DFT-r2SCAN predicts that CaAg6Al4 (space group P-6m2) has an optical reflectivity R at 450 nm of 62 %, an optical reflectivity R at 550 nm of 69 %, an optical reflectivity R at 633 nm of 71 % and an optical reflectivity R at 650 nm of 72 %. DFT-r2SCAN gives hexagonal YMgRu (space group #189) an optical reflectivity R at 450 nm of 64 %, an optical reflectivity R at 550 nm of 62 %, an optical reflectivity R at 633 nm of 62 % and an optical reflectivity R at 650 nm of 61 %.